With r2SCAN+rVV10, we obtain for the band of the Hf-O stretch of O bonded to Ge and Hf (mixed with the skeletal bend at Ge bonded to four O; one mode per cell) at the reacting site after the step Ge-O-H* + Hf(NMe2)4 → Ge-O-Hf(NMe2)3* + HNMe2 (earlier: GeCl4 binds at O-H and loses Cl as HCl, then H2O replaces the grafted group's Cl with OH, releasing HCl (three times)) on Q³ α-cristobalite SiO2(101) surface (4.9 SiOH nm⁻²) (simulation cell of 1.6 nm²) (remark: such values missed their lab check in r2SCAN+rVV10; the product may have lower forms; less sure, as it couples to atoms that were held) a harmonic normal-mode frequency of 478 1/cm.